1. Ta<sub>2</sub>MoRe (Fm-3m, no. 225): MACE-MPA-0 (machine-learned potential) shear modulus (Hill average) 132.6 GPa, Young's modulus (Hill average) 350.2 GPa, elastic constant C11 600.0 GPa, elastic constant C12 186.3 GPa, elastic constant C44 97.77 GPa, Poisson's ratio (Hill average) 0.320
2. TiNbCo<sub>4</sub> (P4<sub>1</sub>22, no. 91): DFT (r2SCAN) (remark: doubtful) net magnetic moment 0.88 μB per atom
3. Y4SnPTe2 (P2/m), P2/m order with 46% unlike pairs: DFT (r2SCAN) density of states within about 0.4 eV of the Fermi level 0.299 states/eV per atom
4. LaKF<sub>4</sub> (P4/mmm, no. 123), in the LaAgF<sub>4</sub> lattice: DD-r2SCANH calculated band gap 12.33 eV